First-principles data

monoclinic NaFeO3 [C2/m, monoclinic] by r2SCAN meta-GGA -> atomic volume 11.1 A^3/atom
orthorhombic In2V2Te5 [Cmcm, orthorhombic] by r2SCAN+rVV10 -> calculated energy band gap 0.00 eV
tetragonal Mg2AsBr [I-42d, tetragonal] by diffusion Monte Carlo on cohesion (with LDA's fixed nodes, against r2SCAN) -> cohesive energy correction ΔE_coh from diffusion quantum Monte Carlo -0.05 eV/atom
orthorhombic VCoB8 [P2_12_12, orthorhombic] by r2SCAN meta-GGA -> density 4.39 g cm⁻³, ΔE vs. competing phases 108 meV/atom, cohesive energy per atom 6.08 eV/atom, density of states at the Fermi energy 0.23 per eV per atom
tetragonal FeOs2Al2 [I4/mmm, tetragonal] by r2SCAN meta-GGA -> E_form -0.30 eV/atom
AgAlO3 [Pmma] by HSE06 hybrid DFT -> calculated energy band gap 1.83 eV
MoMn3C2 [P-3m1] by r2SCAN meta-GGA -> shear modulus G 96 GPa, elastic modulus (E) 224 GPa
rhombohedral Bi3RhZrIr3O14 [R-3m, rhombohedral] by r2SCAN meta-GGA -> atomic volume 12.1 A^3/atom
monoclinic thiodithiazyl dichloride (N2S3Cl2) [P2_1, monoclinic], NM calculation by r2SCAN+rVV10 -> E_form 0.13 eV/atom
FeWCl6 [Pmma], (010) surface by r2SCAN+U+rVV10 (remark: perhaps lowered by a distortion) -> surface formation energy 0.11 J m-2
tetragonal Mg4NiO5 [I4/m, tetragonal] by r2SCAN+U -> E_form -2.69 eV/atom
trigonal La7Ti4OsO21 [P3c1, trigonal] by r2SCAN+U -> density 6.84 g cm⁻³, ΔE vs. competing phases 16 meV/atom